First-principles data

r²SCAN+rVV10 gives BeCdS2 (space group #29) a bulk modulus K of 78 GPa.
r²SCAN+U predicts that Ca2MgFe(CO3)4 (space group P-1) has a bulk modulus K of 100 GPa.
r²SCAN gives Y3Pt2Ge3 (space group Cmcm) a bulk modulus K of 110 GPa.
r²SCAN+rVV10 gives AcSBr (space group #61) a bulk modulus K of 40 GPa.